Fe3Mn6GeSi2 in #164, biaxially strained by -1.5% in the (0001) plane
functional: DFT-PBEsol
strain normal to the (0001) plane: 0.892 %

Sn3SiO8 in Cmmm, +2% biaxial strain in the (100) plane
functional: MACE-MPA-0 (machine-learned potential)
volume: 12 Å³ per atom